Calculated properties

PBEsol run on GaAl2N3 (space group No. 186) finished: energy relative to the P3m1 order with 17% unlike pairs = 1.077 meV/atom
rigid-ion Morse (force field) run on ordered Mg0.5Zn0.5O (space group No. 156), 33% unlike-species pairs, P3m1 ordering finished: energy relative to the P3m1 order with 17% unlike pairs = -0.166 meV/atom
r2SCAN run on YSc3Al2N6 (space group No. 156), 8% unlike-species pairs, P3m1 ordering finished: energy relative to the P3m1 order with 17% unlike pairs = 2.371 meV/atom
optB88-vdW run on ordered InSe0.75S0.25 (space group No. 187) finished: energy relative to the P3m1 order with 17% unlike pairs = 0.019 meV/atom
PBE run on Ga2AlN3 (space group No. 156), 33% unlike-species pairs, P3m1 ordering finished: energy relative to the P3m1 order with 17% unlike pairs = 0.834 meV/atom